orthorhombic Ta2RhAlO8 (No. 44); PBE (remark: doubtful: it includes the strain energy of another functional's geometry); energy relative to the composition-weighted average of RhTaO4 and AlTaO4 in their I41md forms 7.893 meV per atom